{"compound": "tetragonal Hg3AgY4", "space_group": "No. 139", "method": "DFT-PBEsol", "magnetization M [μB/atom]": 0.00}
{"compound": "monoclinic Ni3ZrGe2", "space_group": "No. 12", "method": "DFT-r2SCAN", "remark": "the magnetic order is undecided", "magnetization M [μB/atom]": 0.00}
{"compound": "AlCl3", "space_group": "C2/m", "system": "(10-1) surface", "method": "r2SCAN+rVV10", "surface energy per unit area [J m⁻²]": 0.12}
{"compound": "Ag2CdGeTe2Se2", "space_group": "C2", "system": "(10-1) surface", "method": "DFT-r2SCAN", "surface energy per unit area [J m⁻²]": 0.29}